1. CoSi$_{2}$ (space group Fm-3m, #225), fluorite-type structure, in uniaxial strain normal to (110), lateral lattice held: r2SCAN meta-GGA length of the most stretched Co–Si bond at 0% tensile strain 2.300 Å, length of the most stretched Co–Si bond at 1.2% tensile strain 2.314 Å, length of the most stretched Co–Si bond at 3% tensile strain 2.334 Å, length of the most stretched Co–Si bond at 6% tensile strain 2.372 Å, length of the most stretched Co–Si bond at 9% tensile strain 2.413 Å, length of the most stretched Co–Si bond at 12% tensile strain 2.455 Å